Calculated properties

We ran r2SCAN meta-GGA on triclinic Co₂CuPtAl₄ (space group P1) (+1.6% uniaxial strain parallel to [001]) and found that its longest center-to-vertex distance in the Pt coordination polyhedron is 3.041 angstrom and its average lateral strain is -0.467 %.

When Fe2Pt3Ni3 (space group Pmm2) (+0.8% biaxial strain in the (001) plane) is calculated with DFT (PBEsol), the longest center-to-vertex distance in the Pt coordination polyhedron is 2.747 angstrom and the strain component in the direction normal to (001) is -0.675 %.

When monoclinic CoPtSi₂ (space group P2₁) (-2% equibiaxial strain in (001)) is calculated with DFT (PBE), the longest center-to-vertex distance in the Pt coordination polyhedron is 3.073 angstrom and the strain component in the direction normal to (001) is 3.719 %.

We ran DFT (PBE) on orthorhombic PtGe₂ (platinum digermanide) (space group Pnnm) and found that its longest center-to-vertex distance in the Pt coordination polyhedron is 2.572 angstrom.